Computed values

| compound | system | method | remark | aluminum 2p3/2 ionisation energy referred to the adsorbate-free surface's vacuum level after calibration against a single measured line [eV] |
|---|---|---|---|---|
| Al$_2$O$_3$(0001) (α phase, clean surface) | surface Al atom (bonded to 5 O; 0.6 Å below the adsorbate-free surface's top heavy atom) beside reacted ZnEt2 (split into C2H5Zn (on O) and C2H5 (on Al)), coverage = 0.73/nm2 | PBEsol ΔSCF on r2SCAN+rVV10 geometries | its lab check passed, but had no case like this; its calibration, in a metal, may not carry over; other products may be lower | 78.39 |